| Crystal | Symmetry | System | Theory | Remark | Nearest-neighbour distance dNN of Sb (neighbour: O), charge -2 [angstrom] | Displacement of Sb from the lattice site in charge state -2 [angstrom] |
|---|---|---|---|---|---|---|
| ferroelectric lithium niobate | No. 161 | substitutional Sb on the Nb site | DD-RSH-CAM | this charge state isn't settled | 2.03 | 0.06 |